Calculated properties

Task: estimate the r2SCAN, Reuss's bound at 300 K result for NiTaGe (Pnma).
Answer: r2SCAN-calculated K$_{Reuss}$ at 300 K 207.9 GPa

Task: estimate the r2SCAN result for ordered Cd$_{0.5}$Zn$_{0.5}$I$_{2}$ (I4$_{1}$cd) (temperature: 300).
Answer: lattice contribution to the c-axis thermal conductivity at 300 K from Boltzmann transport theory at the r2SCAN level 0.23 W/(m·K)